Calculated properties

At the LAK + Landauer transport level, the junction with 4 atomic layers of NaCl-type TaN(001) between two hcp Ru(0001) electrodes (listed from the bottom up, matched at 15:10:15 surface cells, strained by up to 1.8%, each crystal's close-packed rows turned from the last one's by 4° then 4°) (remark: the same calculation in r2SCAN missed its lab check on sharp joins of pure metals; an idealized interface) shows a resistance-area product of 6.57 fΩ m², a mean electron reflection probability of 91.7 % and a specific Landauer conductance (per unit area) of 0.1396 ×10¹⁵ S/m².
At the PBEsol + Landauer transport level, the Σ33 (118)[1-10] symmetric tilt grain boundary in bcc W (remark: the same calculation in r2SCAN missed its lab check) shows a resistance-area product of 0.942 fΩ m², a mean electron reflection probability of 47.5 % and a specific Landauer conductance (per unit area) of 0.5041 ×10¹⁵ S/m².
According to PBEsol + Landauer transport, the (32-53) twin boundary of HCP Ru (remark: the same calculation in r2SCAN missed its lab check) has a resistance-area product of 0.670 fΩ m², a mean electron reflection probability of 51.5 % and a specific Landauer conductance (per unit area) of 0.7683 ×10¹⁵ S/m².
At the r2SCAN + Landauer transport level, the W(110)/TiN(001)/W(110) stack (bcc W, 4 atomic planes of rocksalt TiN) (listed from the bottom up, matched at 15:12:15 surface cells, strained by up to 2.2%, each crystal's close-packed rows turned from the last one's by 8° then 8°) (remark: this method missed its lab check on sharp joins of pure metals; an idealized interface) shows a resistance-area product of 2.67 fΩ m², a mean electron reflection probability of 68.0 % and a specific Landauer conductance (per unit area) of 0.2552 ×10¹⁵ S/m².
According to LAK + Landauer transport, the asymmetric [111] tilt grain boundary in fcc Ir with misorientation angle 25.9° and boundary planes (-9 16 -7)/(-1 1 0) (remark: the same calculation in r2SCAN missed its lab check) has a resistance-area product of 0.668 fΩ m², an average electron reflection coefficient, incident from the (-9 16 -7) grain of 56.4 %, an average electron reflection coefficient, incident from the (-1 1 0) grain of 57.3 % and a specific Landauer conductance (per unit area) of 0.8512 ×10¹⁵ S/m².
According to LAK + Landauer transport, the Mo(110)/TaC(001)/Mo(110) stack (bcc Mo, 4 atomic planes of rocksalt TaC) (listed from the bottom up, matched at 7:5:7 surface cells, strained by up to 0.8%, each crystal's close-packed rows turned from the last one's by 9° then 9°) (remark: the same calculation in r2SCAN missed its lab check on sharp joins of pure metals; an idealized interface) has a resistance-area product of 2.82 fΩ m², a mean electron reflection probability of 75.7 % and a specific Landauer conductance (per unit area) of 0.2688 ×10¹⁵ S/m².
According to r2SCAN + Landauer transport, the Σ7 (111) twist grain boundary in fcc Au (remark: this method missed its lab check) has a resistance-area product of 0.130 fΩ m², a mean electron reflection probability of 9.91 % and a specific Landauer conductance (per unit area) of 0.7610 ×10¹⁵ S/m².
According to r2SCAN + Landauer transport, the (30-34) twin boundary in WC-type MoP (remark: this method missed its lab check on pure metals' clean boundaries) has a resistance-area product of 2.30 fΩ m², a mean electron reflection probability of 61.9 % and a specific Landauer conductance (per unit area) of 0.2684 ×10¹⁵ S/m².
According to PBEsol + Landauer transport, the bcc Mo(110) / Ti-terminated Mn5Si3-type Ti5Si3(10-10) junction (listed from the bottom up, matched at 11:2 surface cells, strained by up to 1.1%, each crystal's close-packed rows turned from the last one's by 8°) (remark: the same calculation in r2SCAN missed its lab check on sharp joins of pure metals; an idealized interface) has a resistance-area product of 3.04 fΩ m², a mean reflection coefficient for electrons arriving from the bottom Mo layer of 83.9 %, an average reflection probability of electrons arriving from the overlying Ti5Si3 of 33.7 % and a specific Landauer conductance (per unit area) of 0.1935 ×10¹⁵ S/m².
According to PBEsol + Landauer transport, the bcc Mo(110)/melt-quenched TaN/bcc Mo(110) junction with a TaN thickness of about 10 Å (the lowest in energy of 3 small samples, listed from the bottom up, close-packed rows parallel) (remark: the same calculation in r2SCAN missed its lab check on sharp joins of pure metals; a learned potential made the glass) has a resistance-area product of 3.91 fΩ m², a mean electron reflection probability of 82.4 % and a specific Landauer conductance (per unit area) of 0.2109 ×10¹⁵ S/m².
According to r2SCAN + Landauer transport, the Σ43 (335)[1-10] symmetric tilt grain boundary in bcc Mo (remark: this method missed its lab check; may not be converged) has a resistance-area product of 0.699 fΩ m², a mean electron reflection probability of 45.7 % and a specific Landauer conductance (per unit area) of 0.6533 ×10¹⁵ S/m².
At the LAK + Landauer transport level, the L12 Al3Sc(111)/L12 Al3Sc(111) interface with 8.1 × 10¹⁴ C atoms/cm² (listed from the bottom up, close-packed rows parallel, the two leads aligned) (remark: the same calculation in r2SCAN missed its lab check on sharp joins of pure metals; an idealized interface; a lower structure may exist) shows a resistance-area product of 1.91 fΩ m², a mean electron reflection probability of 50.9 % and a specific Landauer conductance (per unit area) of 0.2670 ×10¹⁵ S/m².
At the PBEsol + Landauer transport level, the (120) twin boundary in the C54 phase of TiSi2 (with a the shortest axis and c the longest) (remark: the same calculation in r2SCAN missed its lab check on pure metals' clean boundaries; a lower structure may exist) shows a resistance-area product of 1.98 fΩ m², a mean electron reflection probability of 55.7 % and a specific Landauer conductance (per unit area) of 0.2807 ×10¹⁵ S/m².
According to r2SCAN + Landauer transport, the CsCl-type IrAl Σ3 (11-1)/(-1-15)[1-10] asymmetric tilt boundary (remark: this method missed its lab check on pure metals' clean boundaries; may not be converged) has a resistance-area product of 8.67 fΩ m², an average electron reflection coefficient, incident from the (11-1) grain of 72.8 %, an average electron reflection coefficient, incident from the (-1-15) grain of 73.3 % and a specific Landauer conductance (per unit area) of 0.08433 ×10¹⁵ S/m².
According to r2SCAN + Landauer transport, the Σ3 (112)[1-10] symmetric tilt grain boundary in CsCl-type NiAl (remark: this method missed its lab check on pure metals' clean boundaries) has a resistance-area product of 0.290 fΩ m², a mean electron reflection probability of 23.3 % and a specific Landauer conductance (per unit area) of 0.8026 ×10¹⁵ S/m².
At the r2SCAN + Landauer transport level, the CsCl-type NiAl(110) / about 10 Å of melt-quenched Ta2N / CsCl-type NiAl(110) junction (the lowest in energy of 3 small samples, listed from the bottom up, close-packed rows parallel) (remark: this method missed its lab check on sharp joins of pure metals; a learned potential made the glass; the film is partly ordered) shows a resistance-area product of 3.41 fΩ m², a mean electron reflection probability of 77.9 % and a specific Landauer conductance (per unit area) of 0.2284 ×10¹⁵ S/m².
At the PBEsol + Landauer transport level, the Σ15 (5-12)[11-2] symmetric tilt grain boundary in fcc Ag (remark: the same calculation in r2SCAN missed its lab check) shows a resistance-area product of 0.132 fΩ m², a mean electron reflection probability of 10.4 % and a specific Landauer conductance (per unit area) of 0.7859 ×10¹⁵ S/m².
According to r2SCAN + Landauer transport, the asymmetric 68° grain boundary (6 1 -13)/(-6 5 -7) in D022 Al3Ti (remark: this method missed its lab check on pure metals' clean boundaries) has a resistance-area product of 2.40 fΩ m², an average electron reflection coefficient, incident from the (6 1 -13) grain of 56.5 %, an average electron reflection coefficient, incident from the (-6 5 -7) grain of 54.7 % and a specific Landauer conductance (per unit area) of 0.2317 ×10¹⁵ S/m².
At the LAK + Landauer transport level, the (102)[010] symmetric tilt grain boundary in C11b MoSi2 (remark: the same calculation in r2SCAN missed its lab check on pure metals' clean boundaries; a lower structure may exist; sensitive to the cell, as the crystal has few channels) shows a resistance-area product of 14.9 fΩ m², a mean electron reflection probability of 64.2 % and a specific Landauer conductance (per unit area) of 0.04296 ×10¹⁵ S/m².
According to r2SCAN + Landauer transport, the Σ33 (714)[11-2] symmetric tilt grain boundary in CsCl-type RuAl (remark: this method missed its lab check on pure metals' clean boundaries) has a resistance-area product of 1.18 fΩ m², a mean electron reflection probability of 61.4 % and a specific Landauer conductance (per unit area) of 0.5199 ×10¹⁵ S/m².
According to PBEsol + Landauer transport, the hcp Ru(0001) / B20 PtAl(001) junction (listed from the bottom up, matched at 15:4 surface cells, strained by up to 1%, each crystal's close-packed rows turned from the last one's by 7°) (remark: the same calculation in r2SCAN missed its lab check on sharp joins of pure metals; an idealized interface) has a resistance-area product of 7.81 fΩ m², a mean reflection coefficient for electrons arriving from the bottom Ru layer of 94.3 %, an average reflection probability of electrons arriving from the overlying PtAl of 54.7 % and a specific Landauer conductance (per unit area) of 0.09537 ×10¹⁵ S/m².
According to PBEsol with spin–orbit coupling + Landauer transport, the junction of hcp rhenium with hcp ruthenium, both (0001)-oriented (listed from the bottom up, strained by up to 1%, close-packed rows parallel) (remark: the same calculation in r2SCAN missed its lab check; an idealized interface; may not be converged) has a resistance-area product of 0.698 fΩ m², a mean reflection coefficient for electrons arriving from the bottom Re layer of 38.7 %, a 1 − T̄ for electrons incident from the upper Ru (T̄ = mean transmission probability) of 57.5 % and a specific Landauer conductance (per unit area) of 0.6891 ×10¹⁵ S/m².
According to LAK + Landauer transport, the CsCl-type NiAl(110) / about 10 Å of melt-quenched W2N / CsCl-type NiAl(110) junction (the lowest in energy of 3 small samples, listed from the bottom up, close-packed rows parallel) (remark: the same calculation in r2SCAN missed its lab check on sharp joins of pure metals; a learned potential made the glass; the film has reacted with the leads) has a resistance-area product of 3.06 fΩ m², a mean electron reflection probability of 75.8 % and a specific Landauer conductance (per unit area) of 0.2475 ×10¹⁵ S/m².
At the r2SCAN + Landauer transport level, the bcc Mo(110) / one sheet of graphene / hcp Ru(0001) junction (listed from the bottom up, matched at 17:24:18 surface cells, strained by up to 2.6%, each crystal's close-packed rows turned from the last one's by 5° then 29°, taking the sheet's zigzag rows) (remark: this method missed its lab check on sharp joins of pure metals; an idealized interface; a layer is distorted or partly rebuilt) shows a resistance-area product of 2.92 fΩ m², a mean reflection coefficient for electrons arriving from the bottom Mo layer of 76.5 %, a 1 − T̄ for electrons incident from the upper Ru (T̄ = mean transmission probability) of 83.6 % and a specific Landauer conductance (per unit area) of 0.2744 ×10¹⁵ S/m².